Simulation summary

Task: estimate the HSE06 at r²SCAN's lattice result for Ti on Hf's site next to interstitial N in monoclinic HfO2 (P21/c) (charge +1, C1 symmetry, local vibrational mode: the only one) (remark: its lab check passed, but had no case like this).
Answer: wave number within the harmonic approximation 975 cm⁻¹

Task: estimate the r²SCAN+rVV10 result for the band of the twist of SiH2 bonded to C and Si (mixed with the rock of CH3 bonded to Si; one mode per cell) at the reacting site after the step SiH3CH3(g) → SiH2CH3* + H* (at an adatom and the nearest rest atom (bare Si and bare Si)) on clean Si(111)-2×2 with adatoms (1.5 nm² cell) (remark: the product may have lower forms).
Answer: wave number (harmonic) 615 cm⁻¹ and ν̃_harm with H replaced by ²H 452 cm⁻¹

Task: estimate the rev-vdW-DF2 result for the band of the bend of OH bonded to two In (one mode per cell) at the reacting site before the step O-H* + MoO2Cl2 → O-MoO2Cl* + HCl on hydroxylated bixbyite In2O3(111), with 3.4 bridging OH per nm² (1.8 nm² cell) (remark: such values missed their lab check in r2SCAN+rVV10).
Answer: wave number (harmonic) 744 cm⁻¹

Q: What does PBEsol give for the band of the N-H stretch of hydrogen-bonded NH bonded to three Al (one mode per cell) at the reacting site after the step N-H* + MoO2Cl2 → N-MoO2Cl* + HCl on AlN(10-10) with 1 ML NH2 atop surface Al and 1 ML H atop surface N (one per site) (0.9 nm² cell) (remark: the product may have lower forms)?
A: The wave number (harmonic) is 2995 cm⁻¹.